NaLaHfZrO6 (I-4)
functional: r2SCAN meta-GGA
energy of formation: -3.55 eV per atom